We ran PBEsol on TiZrMgBaO6 (F-43m) and found that its calculated electronic band gap is 1.53 eV.
When Hg2Ca3 (P4/mbm) (biaxial ε_∥ = -0.75%, (110) plane) is calculated with PBE+D3(BJ), the calculated electronic band gap is 0.00 eV.
We ran rev-vdW-DF2 on Zr3CeO8 (Amm2) and found that its calculated electronic band gap is 1.94 eV.
We ran HSE06@PBE on LiAgCl2 (R-3m) (uniaxial [0001] strain of -0.5%) and found that its calculated electronic band gap is 4.15 eV.
We ran PBEsol on ordered PbZr0.5Ti0.5O3 (Amm2) and found that its calculated electronic band gap is 2.20 eV.
We ran HSE06@PBE on AlSbO4 (P3221) and found that its calculated electronic band gap is 4.51 eV.
When ordered Ge0.75Si0.25 (P3m1) is calculated with B3PW91, the calculated electronic band gap is 1.22 eV.
We ran PBE on PbZnAg4Li2 (R-3m) (biaxial ε_∥ = -2.4%, (0001) plane) and found that its calculated electronic band gap is 0.00 eV.
We ran PBEsol on NbTa2Si6 (C222) (biaxial ε_∥ = -1%, (001) plane) and found that its calculated electronic band gap is 0.00 eV.
When ordered Ge0.875Si0.125 (Amm2) (+2.25% shear deformation between [001] and [100]) is calculated with PW91, the calculated electronic band gap is 0.00 eV.
When Co2Rh2Ru2TiTa (Pmmm) (biaxial ε_∥ = +2.4%, (001) plane) is calculated with r²SCAN, the calculated electronic band gap is 0.00 eV.
We ran HSE06 on a sheet of Y2Se2Te and found that its calculated electronic band gap is 1.59 eV.
When CaZrNi6B (P4mm) is calculated with PBEsol, the calculated electronic band gap is 0.00 eV.
When ZnCd4MgTe6 (Cm) (biaxial ε_∥ = +1%, (001) plane) is calculated with GLLB-SC, the calculated electronic band gap is 1.68 eV.
We ran HSEsol on CsCrP2Se7 (C2) (at 1.5 GPa) and found that its calculated electronic band gap is 1.94 eV.
Experimentally, Ag2K2GeSe4 (orthorhombic) has a band gap of 2.0 eV. When Ag2K2GeSe4 (Fddd) is calculated with r²SCAN, the calculated electronic band gap is 1.55 eV.